Computed values

At the DFT (LDA) level, a (010)-oriented surface of Al3CoTi4 (Cm) (6.0 Å thin film) (remark: doubtful: the cells may differ in a second way, such as a distortion that only some of them made, so their differences needn't come from the stated change) shows a work function of 3.73 eV. According to HSE06+D3(BJ), a 2D form of MoS3SeTa (Cm) (3 monolayers) (remark: doubtful) has a work function of 6.02 eV. At the DFT-PBEsol level, a (111)-oriented surface of NbRh3 (Pm-3m) (6.7 Å thin film) shows a work function of 5.12 eV. At the DFT-HSE06 level, a (10-10)-oriented surface of IrLuSn (P-62m) (19.3 Å thin film) shows a work function of 3.82 eV. According to DFT-HSE06, a film, in (10-10) orientation, of BaSr (approximately 11 Å thick, with Cs on the outermost Ba sites) has a work function of 2.18 eV. According to vdW-DF3-opt1, a (100)-oriented surface of Bi2Ti (Fddd) (8.6 Å thin film) has a work function of 4.39 eV. According to DFT-PBEsol, a (100)-oriented surface of GeHfMo (Pnma) (13.9 Å thin film) has a work function of 3.39 eV. At the DFT-PBEsol level, a film, in (110) orientation, of Au2MgMn (approximately 9 Å thick, with Al on the outermost Mg sites) shows a work function of 4.62 eV. At the vdW-DF2 level, the (010) surface of CrCo5 (Cm) (4.9 Å film) shows a work function of 4.88 eV. At the MS-PBEl level, a film, in (110) orientation, of TiV2 (approximately 9 Å thick, with Hf on the outermost Ti sites) shows a work function of 4.36 eV. At the DFT-HSE06 level, the (100) surface of LaCo2Ga5 (Immm) (6.0 Å film) shows a work function of 4.06 eV. According to AM05, a (100)-oriented surface of La3Ni (Pnma) (3.5 Å thin film) has a work function of 1.91 eV. At the DFT-r2SCAN level, a (11-20)-oriented surface of Mg2RuSn (P63/mmc) (9.1 Å thin film) shows a work function of 4.17 eV. At the DFT-r2SCAN level, the (100) surface of Zr4IrGa (I422) (16.5 Å film) shows a work function of 3.26 eV. According to r2SCAN+rVV10, a (10-10)-oriented surface of MgNi2Si2Y (P-3m1) (17.4 Å thin film) has a work function of 4.78 eV. According to DFT-HSE06, a (10-10)-oriented surface of Mg3Pd2RuSn3 (P-62m) (13.1 Å thin film) has a work function of 4.37 eV. At the DFT-r2SCAN level, the (100) surface of WPt4Cu3 (I4/mmm) (5.8 Å film) shows a work function of 5.19 eV. At the DFT-HSE06 level, a (100)-oriented surface of BCCoZr (P4/nmm) (10.1 Å thin film) shows a work function of 4.32 eV. According to SG4, a (110)-oriented surface of Ag2Au3Ba3 (Cmcm) (8.8 Å thin film) has a work function of 2.25 eV. According to vdW-DF3-opt2, a 2D form of BiMgZn (C2/m) (2 monolayers) has a work function of 4.24 eV. At the DFT-PBEsol level, a (11-20)-oriented surface of AlCaCu2 (R-3m) (12.6 Å thin film) shows a work function of 4.06 eV. According to HSEsol, a (11-20)-oriented surface of Ga5Sr (P6/mmm) (4.6 Å thin film) has a work function of 3.85 eV. According to DFT-PBEsol, a film, in (100) orientation, of CaInN (~11 Å thick, indexed on the ordered crystal's axes) has a work function of 3.12 eV. At the BEEF-vdW level, a (010)-oriented surface of Co3Si (Cmcm) (11.0 Å thin film) shows a work function of 4.98 eV. According to vdW-DF-cx, a (100)-oriented surface of GeLaNPd (P4/nmm) (5.9 Å thin film) has a work function of 2.86 eV. According to DFT-PBEsol, a (11-20)-oriented surface of HfPo (P63/mmc) (5.6 Å thin film) has a work function of 3.74 eV. According to DFT (LDA), a (001)-oriented surface of Ag8Cr (I4/mmm) (8.1 Å thin film) has a work function of 4.56 eV. According to DFT-r2SCAN, a (100)-oriented surface of Ag4ScY (Cmmm) (10.2 Å thin film) has a work function of 3.80 eV. At the DFT (LDA) level, a (110)-oriented surface of GaInLaY (P4mm) (5.2 Å thin film) shows a work function of 3.29 eV. According to DFT-PBEsol, a (001)-oriented surface of Al6Co3Ni2Rh (C2/m) (18.3 Å thin film) has a work function of 4.95 eV. According to BEEF-vdW, the (110) surface of Mn3Co5Ni2 (P4/mmm) (3.4 Å film) (remark: not the ground state) has a work function of 4.64 eV. According to r2SCAN+SOC, a (001)-oriented surface of Au3CuIn (P21/c) (4.2 Å thin film) has a work function of 4.74 eV.